Simulation summary

compound & symmetry & system & method & result \\
\hline
α-quartz silica & P3$_2$21, #154 & defect pair of Hf on the Si site and the H interstitial, net charge +1 e & r2SCAN meta-GGA & O Bader charge (one atom, 0.9 Å from the defect center) -1.46 e; O Bader charge (one atom, 2.1 Å from the defect center) -1.40 e; Si Bader charge (one atom, 2.6 Å from the defect center) 3.22 e; O Bader charge (one atom, 2.7 Å from the defect center) -1.41 e; O Bader charge (one atom, 2.9 Å from the defect center) -1.41 e; O Bader charge (one atom, 3.0 Å from the defect center) -1.61 e \\
m-hafnia & - & defect pair of F on the O site and Sn on the Hf site, net charge -1, at the O lattice position having 3 Hf atoms 2.04 to 2.14 Å away & r2SCAN meta-GGA & mean Bader charge per atom for 3 O atoms lying 2.4 Å from the defect center -1.31 e; Hf Bader charge (one atom, 2.8 Å from the defect center) 2.65 e; O Bader charge (one atom, 2.9 Å from the defect center) -1.34 e; Hf Bader charge (one atom, 3.1 Å from the defect center) 2.64 e; mean Bader charge per atom for 2 O atoms lying 3.1 Å from the defect center -1.31 e; O Bader charge (one atom, 3.2 Å from the defect center) -1.36 e \\